Calculated properties

r²SCAN+D3(BJ) gives trigonal ZrSn2S2Se4 (space group P3m1, trigonal) (+2.4% uniaxial strain along [0001], other dimensions held) an energy relative to the unstrained structure of 1.209 meV/atom and a σ_uniaxial (tensile > 0) of 0.613 GPa.
r2SCAN gives trigonal SrPbTeO6 (space group P312, trigonal) (+3% shear strain between [0001] and [11-20]) an energy relative to the unstrained structure of 1.576 meV/atom and a shear stress component of 1.084 GPa.
r²SCAN+D3(BJ)-ATM predicts that tetragonal LaAgOSe (space group P4/nmm, tetragonal) (+2% uniaxial strain along [001], other dimensions held) has an energy relative to the unstrained structure of 2.170 meV/atom and a σ_uniaxial (tensile > 0) of 1.736 GPa.
rigid-ion Morse (force field) gives Mg2ZnO3 (space group I4/mmm) (+2.4% uniaxial strain along [110]) an energy relative to the unstrained structure of 3.612 meV/atom and a σ_uniaxial (tensile > 0) of 4.916 GPa.
PET-OMat-S+D3(BJ) (machine-learned potential) predicts that monoclinic ZrS3 (zirconium trisulfide) (space group P21/m, monoclinic) (-3.6% biaxial strain in the (001) plane, other dimensions held) has an energy relative to the unstrained structure of 26.21 meV/atom and a half-trace of the in-plane stress tensor (compression negative) of -6.225 GPa.
MACE-MPA-0 (machine-learned potential) predicts that tetragonal WO3 (tungsten trioxide) (space group P-421m, tetragonal) (+1.5% biaxial strain in the (001) plane, other dimensions held) has an energy relative to the unstrained structure of 6.322 meV/atom and a half-trace of the in-plane stress tensor (compression negative) of 4.296 GPa.
r2SCAN predicts that monoclinic Ag2SnPbBr6 (silver tin lead bromide) (space group Cm, monoclinic) (+2% biaxial strain in the (001) plane, other dimensions held) has an energy relative to the unstrained structure of 2.430 meV/atom and a half-trace of the in-plane stress tensor (compression negative) of 0.476 GPa.
rVV10 gives 2H-tin disulfide (space group P-3m1, trigonal) (+2.25% shear strain between [0001] and [11-20]) an energy relative to the unstrained structure of 0.378 meV/atom and a shear stress component of 0.228 GPa.
r2SCAN gives Rh4Bi4Se3S (space group R3) (-0.8% uniaxial strain along [11-20]) an energy relative to the unstrained structure of 0.619 meV/atom and a σ_uniaxial (tensile > 0) of -1.208 GPa.
PET-MAD-S 1.6 (machine-learned potential) gives cubic KNa2Sb (potassium sodium antimonide) (space group Fm-3m, cubic) (+0.8% biaxial strain in the (001) plane) an energy relative to the unstrained structure of 0.358 meV/atom and a half-trace of the in-plane stress tensor (compression negative) of 0.271 GPa.
r2SCAN gives MgCdZnS3 (space group R3m) (+2% uniaxial strain along [11-20], other dimensions held) an energy relative to the unstrained structure of 2.572 meV/atom and a σ_uniaxial (tensile > 0) of 1.802 GPa.
PBEsol+D3(BJ) predicts that tetragonal Cs2SrF4 (cesium strontium fluoride) (space group I4/mmm, tetragonal) (-0.5% biaxial strain in the (001) plane) has an energy relative to the unstrained structure of 0.326 meV/atom and a half-trace of the in-plane stress tensor (compression negative) of -0.496 GPa.
r2SCAN gives monoclinic CsI2 (cesium iodide) (space group C2/m, monoclinic) (+4.5% shear strain between [010] and [100]) an energy relative to the unstrained structure of 0.837 meV/atom and a shear stress component of 0.107 GPa.
PET-OMAD-S (machine-learned potential) gives rhombohedral Cd4S2SeTe (space group R3m, rhombohedral) (-0.75% uniaxial strain along [1-100]) an energy relative to the unstrained structure of 0.207 meV/atom and a σ_uniaxial (tensile > 0) of -0.311 GPa.
PET-OMat-S (machine-learned potential) gives tetragonal CoSn2 (cobalt distannide) (space group I4/mcm, tetragonal) (+2.4% uniaxial strain along [100]) an energy relative to the unstrained structure of 5.240 meV/atom and a σ_uniaxial (tensile > 0) of 3.680 GPa.
PBEsol gives monoclinic CsRb2InBr3Cl (space group Pm, monoclinic) (+1.6% biaxial strain in the (001) plane) an energy relative to the unstrained structure of 0.944 meV/atom and a half-trace of the in-plane stress tensor (compression negative) of 0.240 GPa.